{"compound": "cubic diamond (carbon)", "system": "cadmium on a lattice site, charge 0, spin 1, about C3v symmetry, nucleus: C with 3 C at 1.49 Å and 1 Cd at 1.89 Å, 3.15 Å from the atom with the most spin", "method": "HSE06", "carbon-13 contact hyperfine coupling [MHz]": -4.30, "¹³C anisotropic hyperfine parameter b (A∥ = a + 2b) [MHz]": -0.72, "spin density integrated over the atom's Voronoi cell [electrons]": 0.000, "Ns↑ − Ns↓ in the atom's PAW sphere [electrons]": -0.001, "p-projected spin magnetization within the atom's PAW sphere [electrons]": -0.003}
{"compound": "4H-silicon carbide", "space_group": "P6_3mc, #186", "system": "complex formed by nitrogen in an interstitial position and a titanium dopant on a silicon site, 4H polytype, charge +2, spin 1/2, on the quasi-cubic site of Si, about Cs symmetry, nucleus: C with 4 Si at 1.84 to 1.89 Å, 3.76 Å from the atom with the most spin, mean of 2 alike", "method": "DD-PBE0 on HSE06 geometries", "carbon-13 contact hyperfine coupling [MHz]": 9.35, "¹³C anisotropic hyperfine parameter b (A∥ = a + 2b) [MHz]": 2.41, "spin density integrated over the atom's Voronoi cell [electrons]": 0.021}
{"compound": "m-hafnium oxide", "system": "complex formed by a sulfur dopant on an oxygen site and a carbon dopant on an oxygen site, charge +1, spin 1/2, on the O site with 3 Hf at a mean 2.08 Å and the O site with 3 Hf at a mean 2.08 Å, about C1 symmetry, nucleus: C with 1 S at 1.72 Å and 3 Hf at 2.20 to 2.37 Å, part of the defect and with the most spin", "method": "HSE06", "carbon-13 contact hyperfine coupling [MHz]": 54.9, "¹³C anisotropic hyperfine parameter b (A∥ = a + 2b) [MHz]": 57.4, "spin density integrated over the atom's Voronoi cell [electrons]": 0.630, "Ns↑ − Ns↓ in the atom's PAW sphere [electrons]": 0.019, "p-projected spin magnetization within the atom's PAW sphere [electrons]": 0.318}
{"compound": "β-gallium oxide", "space_group": "C2/m, #12", "system": "complex formed by a chlorine dopant on an oxygen site and a carbon dopant on an oxygen site, charge 0, spin 1/2, on the O site with 3 Ga at a mean 1.91 Å and the O site with 4 Ga at a mean 2.01 Å, about Cs symmetry, nucleus: C with 4 Ga at 1.91 to 2.19 Å, part of the defect and with the most spin", "method": "r2SCAN on HSE06 geometries", "remark": "this charge is never the stable one; in a test radical the isotropic part was over 25% off the all-electron value", "carbon-13 contact hyperfine coupling [MHz]": 105, "¹³C anisotropic hyperfine parameter b (A∥ = a + 2b) [MHz]": 59.5}
{"compound": "wurtzite aluminum nitride", "system": "complex formed by a hafnium dopant on an aluminum site and a carbon dopant on a nitrogen site, charge -1, spin 1/2, about Cs symmetry, nucleus: C with 3 Al at 1.90 to 1.91 Å and 1 Hf at 2.05 Å, part of the defect, 2.05 Å from the atom with the most spin", "method": "DD-PBE0 on HSE06 geometries", "remark": "rough, as it's sensitive to the k-mesh", "carbon-13 contact hyperfine coupling [MHz]": 6.41, "¹³C anisotropic hyperfine parameter b (A∥ = a + 2b) [MHz]": 1.02}